First-principles data

an O vacancy near the interface of amorphous HfO2 on amorphous In2O3 (0.6 Å into the amorphous In2O3 from interface 1, total charge +1, reaction: H in the O vacancy → the vacancy + H on a nearby anion) was studied in HSE06 + transition-state theory with a kT/h prefactor (remark: one path at one site in one model; an end point may not be fully relaxed; the products have a lower arrangement; not checked against measurements), where its log10 of the ZPE-corrected reverse rate constant in s⁻¹ at 125 °C equals -1.1 and its log10 of the ZPE-corrected reverse rate constant in s⁻¹ at 400 °C equals 4.8.

MoO2Cl2 adsorbed on a full inhibitor layer of butyl(dimethylamino)dimethylsilane (bound by SiMe2(nBu)(NMe2) + H* → SiC6H15* + C2H7N; 2.7 per nm²) on amorphous Al2O3 with 7.2×10¹⁴ OH/cm² (lateral cell area: 1.11 nm²) was studied in ωB97M-V//r2SCAN+rVV10 (remark: not checked against measurements; one patch of a glass that a learned potential made; the slab has a lower form), where its non-dissociative adsorption energy (negative if bound) equals -0.50 eV.